Calculated properties

With DFT (r2SCAN), we obtain for the (2 0 -1) CuIn2S3I surface [Cm, no. 8] (remark: may be polar) a surface energy σ of 0.38 J/m2.